Simulation summary

Calculations on AgBr7 (P-1) with HSE yield a computed smallest direct band-gap energy E_g,dir of 2.26 eV and a bandgap calculated with spin–orbit coupling (SOC) of 2.05 eV.